When hcp Sc [P6_3/mmc] is calculated with DFT-r2SCAN, the bulk resistivity × MFP, c direction is 5.097 10⁻¹⁶ Ω m².